{"compound": "Sr2ScSbO6", "space_group": "P21/c", "method": "r²SCAN+rVV10", "theoretical band gap [eV]": 4.6}
{"compound": "Nb4AlC3", "space_group": "P63/mmc", "system": "O_{C} (site 1 of 2), O doping level: 16.7%", "method": "AM05", "density of states within about 0.4 eV of the Fermi level [states/eV per atom]": 0.396}
{"compound": "A-type Y2O3", "space_group": "P-3m1", "system": "(10-11) surface, 5.5 Å film", "method": "HISS", "ionization potential [eV]": 4.1}
{"compound": "ScPoBr", "space_group": "Pmmn", "method": "r²SCAN+D3(BJ)-ATM", "theoretical smallest direct gap [eV]": 0.624}